When LiW₃₁ intermetallic (space group Fm3̄m) is calculated with DFT-r2SCAN, the a is 12.65 Å.

When the barium strontium tin oxide BaSrSn₄O₆ (space group Amm2) is calculated with DFT-r2SCAN, the formation energy from the elements is -2.00 eV per atom.

When a neutral As-site vacancy (next to 6 Rh and 3 Ti) in titanium rhodium arsenide TiRhAs (space group P31m) (27 atoms per supercell, pure elements as reference) is calculated with DFT-HSE06 (remark: doubtful: it includes the strain energy of another functional's geometry), the defect formation energy is 2.56 eV.

When Se replacing O (next to 1 Sn) in strontium manganese tin oxide Sr₄MnSnO₈ (space group P4/mmm) (1 out of 16) is calculated with DFT (LDA) (remark: not the ground state), the mean density of states in a window of roughly ±0.4 eV centred on E_F is 0.221 states/eV per atom, the degree of spin polarisation around E_F is 86.39 %, the M_tot per cell is 6 μ_B and the largest atomic spin magnetic moment is 2.656 μ_B.

We ran DFT-r2SCAN on the (100) surface of CaLa2As2 (space group P4/mbm) (4.0 Å film) and found that its avg. NN distance r_NN is 2.859 Å, its extent of the slab's atomic coordinates along the surface normal is 2.599 Å and its shortest interatomic contact is 2.804 Å.

When the (010) surface of Zr2CoS4 (space group Cm) (5.4 Å film) is calculated with DFT-HSE06, the mean density of states in a window of roughly ±0.2 eV centred on E_F is 0.130 states/eV per atom, the degree of spin polarisation around E_F is -29.60 % and the largest atomic spin magnetic moment is 2.030 μ_B.

When N replacing Se in stannite SnCdCu₂Se₄ (1 out of 16) is calculated with rev-vdW-DF2 (remark: doubtful: it includes the strain energy of another functional's geometry), the substitution energy E_sub is 2.04 eV.

We ran DFT-PBEsol on the Sc₆As₅Se(010) surface (space group C2/m) (film thickness 17.2 Å) and found that its specific surface energy is 1.59 J/m2.

When TiWRu3Co3 (space group P-4m2) is calculated with DFT-r2SCAN, the a is 3.711 Å, the c lattice constant is 7.389 Å, the density is 11.61 g/cm³, the avg. NN distance r_NN is 2.578 Å and the average distance from Co to its 12 nearest neighbors is 2.609 Å.

When the titanium oxide TiO (space group P6̄2m) is calculated with DFT-r2SCAN (remark: doubtful: the average over energy may be far from the value at the Fermi level itself, and can even change the other way), the mean density of states in a window of roughly ±0.4 eV centred on E_F is 0.191 states/eV per atom.

When μ-Ni₆Ta₇ is calculated with r²SCAN+rVV10, the formation energy from the elements is -0.27 eV per atom.

When ScPdCu₂Ni₂ intermetallic (space group Imm2) is calculated with DFT-PBEsol, the formation energy from the elements is -0.38 eV per atom.

We ran rVV10 on a freestanding sheet of hafnium sulfide HfS₂ (space group R3̄m) (2L) and found that its CBM depth below vacuum is 5.33 eV.

When In replacing Au (site 1 of 3) in lanthanum gold gallium silicide La₂Au₄Ga₃Si (space group C222) (1 out of 12) is calculated with DFT-HSE06, the mean density of states in a window of roughly ±0.4 eV centred on E_F is 0.367 states/eV per atom.

When the (112̄0) facet of lanthanum copper sulfide LaCuS₂ (space group P3m1) (film thickness 12.1 Å) is calculated with PBEsol+D3(BJ) (remark: doubtful: it includes the strain energy of another functional's geometry), the specific surface energy is 0.87 J/m2.

When the Ag₂AsSe₃(010) surface (space group Imm2) (film thickness 12.0 Å) is calculated with MS0 (remark: doubtful: it includes the strain energy of another functional's geometry), the specific surface energy is 0.18 J/m2.